Calculated properties

Formula & System & Theory & Remark & Result \\
\hline
clean monoclinic ZrO$_{2}$($\bar{1}$11) slab & F atom (bonded to C; one of 6 alike) of intact adsorbed octafluorocyclobutane, coverage 0.75 per nm² & r2SCAN on r2SCAN+rVV10 geometries & - & Bader charge on F in the ground state -0.65 e; Bader charge on core-ionised F, counting the hole's positive charge 0.08 e; increase in the adsorbate's Bader electron population with the core hole (an overestimate of the charge transfer) 0.07; highest minus lowest initial-state F 1s core-level shift (CLS) among like atoms 0.24 eV \\
interfacial Cr in the Ru(0001)/N-TiN(111) coincidence interface (N-terminated TiN) & one solute atom per 1.01 nm², matched at 16:13 surface cells, rotated by 13.9°, TiN strained by 0.3% and 0.3% & RPBE & the same calculation in r2SCAN missed its lab check; an idealized interface, with no sites tried inside the TiN & Δ(2γ_int) per solute atom in the Rice-Wang model, solute on the TiN fracture surface (negative = embrittling) -0.19 eV \\
gaseous Rh(CO)(PH3) & name: carbonyl(phosphine)rhodium & G0W0@ωB97X-D3(BJ)//ωB97X-D3(BJ) & not checked against measurements & binding energy of occupied level 7 counted down from the HOMO, degenerate levels counted once 9.3 eV; binding energy of occupied level 8 counted down from the HOMO, degenerate levels counted once 11.7 eV; binding energy of occupied level 9 counted down from the HOMO, degenerate levels counted once 14.6 eV; binding energy of occupied level 10 counted down from the HOMO, degenerate levels counted once 15.4 eV; binding energy of occupied level 11 counted down from the HOMO, degenerate levels counted once 15.6 eV; binding energy of occupied level 12 counted down from the HOMO, degenerate levels counted once 18.6 eV \\
bare GaSb(110) & etch step *Ga + *SbH2 + HBr(g) → *Ga-Br + SbH3(g) (HBr turning SbH2 into SbH3; once the site has reacted with 2 HBr), 1.58 nm² cell & r2SCAN+rVV10 & the saddle covers only a later part of the step & zero-point energy correction to the barrier relative to the adsorbed reactant -0.05 eV; ZPE correction to the transition-state energy relative to the separated reactants -0.05 eV \\